Calculated properties

compound & symmetry & method & result \\
\hline
tetragonal Sr$_{3}$Sc$_{2}$O$_{6}$ & No. 139 & r²SCAN+rVV10 & minimum splitting between the top two valence bands near the VBM 0.12 eV; smallest principal effective mass of holes 0.89 mₑ; energy separation between the VBM and the opposite-spin valence band edge 0.00 eV; VB1–VB2 splitting at the VBM 0.17 eV \\
monoclinic Ho$_{5}$V$_{2}$O$_{12}$ & No. 12 & r²SCAN+rVV10 & minimum splitting between the top two valence bands near the VBM 1.27 eV; smallest principal effective mass of holes 1.26 mₑ; energy separation between the VBM and the opposite-spin valence band edge 1.23 eV; VB1–VB2 splitting at the VBM 1.33 eV \\
orthorhombic NaScTiO$_{4}$ & No. 26 & r²SCAN+rVV10 & minimum splitting between the top two valence bands near the VBM 0.00 eV; smallest principal effective mass of holes 0.93 mₑ; effective hole mass m$_{h}$* along the direction of largest mass 6.01 mₑ; energy separation between the VBM and the opposite-spin valence band edge 0.00 eV; VB1–VB2 splitting at the VBM 0.11 eV \\
BaPt(AsO4)2 & C2/m & r²SCAN & minimum splitting between the top two valence bands near the VBM 0.84 eV; smallest principal effective mass of holes 1.41 mₑ; energy separation between the VBM and the opposite-spin valence band edge 0.00 eV; VB1–VB2 splitting at the VBM 1.33 eV \\